## C12H12CdN10O2 (space group P21/c)
r2SCAN+rVV10 results
in-plane conduction-band effective mass: 6.9 m_0
me* (DOS): 6.3 m_0
NC (300 K): 3.9e+20 cm⁻³
CB1–CB2 separation: 0.00 eV
hole effective mass mh*: 3.4 m_0
mh* (∥ layers): 2.3 m_0

## CdSnBr4 (space group C2/m)
r2SCAN+rVV10 results
in-plane conduction-band effective mass: 0.45 m_0
me* (DOS): 0.73 m_0
NC (300 K): 1.6e+19 cm⁻³
CB1–CB2 separation: 0.34 eV
hole effective mass mh*: 0.90 m_0
mh* (∥ layers): 0.80 m_0

## PbGaBrCl4 (space group C2/m)
r2SCAN+rVV10 results
in-plane conduction-band effective mass: 0.55 m_0
me* (DOS): 2.0 m_0
NC (300 K): 6.9e+19 cm⁻³
CB1–CB2 separation: 0.00 eV
hole effective mass mh*: 2.0 m_0
mh* (∥ layers): 1.7 m_0

## CaSb4O4(SO4)2(OH)2·2H2O (space group C2/c)
r2SCAN+rVV10 results
in-plane conduction-band effective mass: 0.86 m_0
me* (DOS): 1.5 m_0
NC (300 K): 4.7e+19 cm⁻³
CB1–CB2 separation: 0.11 eV
hole effective mass mh*: 4.3 m_0
mh* (∥ layers): 2.9 m_0

## SBr4 (sulfur tetrabromide) (space group Ama2)
r2SCAN+rVV10 results
in-plane conduction-band effective mass: 2.1 m_0
me* (DOS): 1.7 m_0
NC (300 K): 5.5e+19 cm⁻³
CB1–CB2 separation: 0.10 eV
hole effective mass mh*: 1.5 m_0
mh* (∥ layers): 1.0 m_0

## AgIrI4 (space group C2/m)
r2SCAN+rVV10 results
in-plane conduction-band effective mass: 0.76 m_0
me* (DOS): 4.3 m_0
NC (300 K): 2.2e+20 cm⁻³
CB1–CB2 separation: 0.32 eV
hole effective mass mh*: 0.71 m_0
mh* (∥ layers): 0.55 m_0

## YAlSe3 (space group Cm)
r2SCAN+rVV10 results
in-plane conduction-band effective mass: 0.50 m_0
me* (DOS): 2.6 m_0
NC (300 K): 1.1e+20 cm⁻³
CB1–CB2 separation: 0.81 eV
hole effective mass mh*: 0.83 m_0
mh* (∥ layers): 3.5 m_0

## UIBr2 (space group Cmcm)
r2SCAN+rVV10 results
in-plane conduction-band effective mass: 0.42 m_0
me* (DOS): 0.42 m_0
NC (300 K): 6.8e+18 cm⁻³
ΔE to next CB (same spin): 0.34 eV
spin splitting between the conduction band edges: 0.61 eV
hole effective mass mh*: 2.0 m_0